Computed values

CdZn2S3 in Imm2, biaxially strained by -0.5% in the (100) plane by DFT-PBE → calculated min. direct gap 1.587 eV